Simulation summary

At the LDA level, Cl_{Se} in silicon diselenide [C2/c, monoclinic] (1 out of 24) (remark: doubtful) shows a net spin magnetization integrated over the cell of 0.000 Bohr magnetons and a highest spin moment of any atom of 0.000 Bohr magnetons. According to PBEsol, the (100) surface of MgSiO3 [C2/m] (15.5 Å film) has a mean nearest-neighbour distance of 1.775 Å, a geometric slab thickness excluding atomic radii of 14.42 Å and a shortest interatomic contact of 1.624 Å.